formula; symmetry; system; theory; remark; ¹¹⁵In isotropic hyperfine constant [MHz]; anisotropic ¹¹⁵In hyperfine interaction constant b (A∥ = a + 2b) [MHz]
bixbyite diindium trioxide; Ia-3; complex formed by a N dopant on an O site and a Zn dopant on an In site, charge +3, spin 1/2, on the In site with 6 O at a mean 2.19 Å, about C1 symmetry, nucleus: In with 6 O at 2.11 to 2.36 Å, 3.43 Å from the atom with the most spin; HSE06; the isotropic part lacks core polarization; 33.7; 3.88